{"compound": "model SiOCH: methylated a-SiO2, 2.8 Si-CH3 nm⁻², 1.4 OH nm⁻²", "system": "methoxytrimethylsilane adsorbed, in-plane cell area 1.45 nm², pressure of the gas 10 Pa", "method": "transition-state theory on rev-vdW-DF2//r²SCAN+rVV10", "remark": "not checked against measurements; one patch of a glass that a learned potential made; the slab may have a lower form", "log₁₀ of the equilibrium fractional surface coverage of the undissociated molecule at 250 °C, reactions excluded": -6.7}